Formula	Space group	Functional	V/N [Å³/atom]
intermetallic PtAl4Ga	P4/mmm	HSE06 hybrid DFT	17.7